DFT results

crystal  system  theory  remark  result
the reaction RhO(cod)* → Rh(cod)* + O* on Rh(100)  cod: 1,5-cyclooctadiene  harmonic transition-state theory on optB88-vdW//rev-vdW-DF2  the same calculation in rev-vdW-DF2 missed its lab check on barriers; the saddle has no imaginary mode on a rigid slab  log10(k1/s⁻¹), forward step, T = 200 °C 11.5; log10(k1/s⁻¹), forward step, T = 300 °C 11.8; log10(k1/s⁻¹), forward step, T = 400 °C 11.9; log10 of the reverse rate constant in s⁻¹ at 300 °C, per site at unit coverages 10.3
IrH(CO)₄* → Ir(CO)₄* + H* on Ir(111) precovered with 7.8 O/nm²  supercell area of 1.03 nm²  harmonic transition-state theory on rev-vdW-DF2  this method missed its lab check on clean surfaces' barriers; the layer rearranges into a higher form than its reference, and a lower one may exist; an adsorbed state may be short-lived; may be too fast, as any rise to the separated fragments isn't counted  log10(k1/s⁻¹), forward step, T = 200 °C 12.6; log10(k1/s⁻¹), forward step, T = 300 °C 12.7; log10(k1/s⁻¹), forward step, T = 400 °C 12.7
MoCl₄* → MoCl₃* + Cl* on Mo(321) precovered with 10.8 O/nm²  supercell area of 1.11 nm²  harmonic transition-state theory on optB88-vdW//rev-vdW-DF2  the same calculation in rev-vdW-DF2 missed its lab check on clean surfaces' barriers; the layer rearranges into a higher form than its reference, and a lower one may exist; it may split as it lands; may be too fast, as any rise to the separated fragments isn't counted  log10(k1/s⁻¹), forward step, T = 200 °C 9.0; log10(k1/s⁻¹), forward step, T = 300 °C 9.7; log10(k1/s⁻¹), forward step, T = 400 °C 10.2
O₂_ads → 2 O_ads on Ru(0001) (PF₃ precoverage = 2.9 nm⁻²)  supercell area of 1.02 nm²  harmonic transition-state theory on r2SCAN+rVV10//rev-vdW-DF2  the same calculation in rev-vdW-DF2 missed its lab check on clean surfaces' barriers; an adsorbed state may be short-lived; the saddle is mainly another motion than the bond's breaking  log10(k1/s⁻¹), forward step, T = 200 °C 10.2; log10(k1/s⁻¹), forward step, T = 300 °C 10.6; log10(k1/s⁻¹), forward step, T = 400 °C 10.9